Simulation summary

r2SCAN gives chalcopyrite ZnSiSb2 a me* of 0.16 m_e.
PBEsol gives Ca4PbO5 [I4] a me* of 0.86 m_e.
MS2 gives ordered In0.25Al0.25Ga0.5P0.75As0.25 [Pm] a me* of 0.12 m_e.
TPSS gives RbAlSe2 [C2/c] a me* of 0.29 m_e.
rVV10 predicts that an ultrathin sheet of ordered InSe0.5S0.5 [Imm2] (2L) has a me* of 0.17 m_e.
PBEsol gives La2PdO2 [I4/mmm] (remark: doubtful) a me* of 0.62 m_e.
LDA gives ordered GeS0.5Te0.5 [Pmc21] (remark: doubtful) a me* of 0.56 m_e.
r2SCAN+D3(BJ) gives AlInSi2S6 [P312] a me* of 0.26 m_e.